Computed values

Formula	Space group	System	Method	Total magnetic moment per atom [μB/atom]
CsScMnBr6	P312	(11-20) surface, 13.6 Å film	optB88-vdW	0.56